Computed values

Formula, Symmetry, Functional, Mean atomic volume [Å^3/atom]
ordered Mg0.5Zn0.5O, No. 122, r²SCAN, 11.8